Computed values

At the optB86b-vdW on r2SCAN geometries level, tantalum impurity atoms dissolved in hexagonal ZrB$_{2}$ (P6/mmm, No. 191) (Δμ$_{i}$ ≤ 0 and vacancy E$_{f}$ ≥ 0 as the only bounds on the rich limits, no limits from other compounds) (remark: the same calculation in r2SCAN missed its lab check; may not be converged with the cell's size; this route is in doubt) shows a Zr-rich equilibrium activation enthalpy of diffusion via V_Zr, with its most stable site as the zero of energy of 11.90 eV and a Q (V_Zr mechanism, equilibrium, B-rich, from the most stable site) of 8.74 eV.